Calculated properties

PBE+D3(BJ) run on monoclinic selenium disulfide (SeS2) in C2, +2% isotropic strain within the (010) plane finished: E(ε) − E(0) = 3.739 meV per atom, average in-plane stress (σ_xx + σ_yy)/2 (tensile > 0) = 1.250 GPa
LDA run on TaWMoAsP2 in Cm finished: length of lattice vector a = 6.493 Å, cell length b = 6.489 Å, length of lattice vector c = 8.646 Å, crystallographic density D_x = 11.09 g cm⁻³, mean nearest-neighbour distance = 2.465 Å, β (conventional cell) = 100.8 °
PBEsol run on cubic ZrCu2Ag in Fm-3m finished: C44 = 72.36 GPa, Poisson's ratio (Hill) = 0.366, v_L (polycrystal) = 4.695 km s⁻¹, aggregate shear-wave velocity V_S = 2.161 km s⁻¹, θ_D from elastic constants = 292.3 K
vdW-DF-cx run on tetragonal KLaRu2S6 in P4/mmm (remark: doubtful) finished: spin polarization near E_F = 6.32 %, maximum site-projected spin moment = 0.690 μ_B
PBEsol run on Ca2ZnMoO6 in I4/m, on the lattice of Sr2ZnMoO6 finished: lowest optical-branch frequency at the BZ center (negative for an imaginary mode) = -137.0 cm⁻¹, one-third of the trace of the high-frequency dielectric tensor = 5.524, directionally averaged long-wavelength refractive index = 2.350, refractive index difference n_e − n_o = -0.005
LDA run on rhombohedral PbSi4C3Ge2 in R3m, at 8 GPa finished: volume = 15 Å^3/atom
PBE run on orthorhombic TiVO4 in Pmc2_1, -1% isotropic strain within the (001) plane finished: first-shell O bond distance (max.) = 1.960 Å, (001) out-of-plane strain = 0.825 %
LDA run on 1T-TaSe2 in P-3m1 finished: average DOS within approximately ±0.2 eV of the Fermi level = 0.517 states/eV per atom, mean Fermi speed = 5.324 10⁵ m/s